Simulation summary

hexagonal La2O3 (space group #164), vacancy-Hf pair (V(La)–Hf(La)), charge -1, spin 1/2, about C1 symmetry, nucleus: La with 7 O at 2.36 to 2.86 Å, 2.86 Å from the atom with the most spin by HSE (remark: this charge is never the stable one; not fully relaxed; the isotropic part lacks core polarization) => isotropic ¹³⁹La hyperfine coupling a -23.0 MHz, axial ¹³⁹La hyperfine coupling b (A∥ = a + 2b) -1.73 MHz